Computed values

TaReS3Te (space group P3m1)
functional: r²SCAN+D3(BJ)-ATM
volume: 20 Å3/atom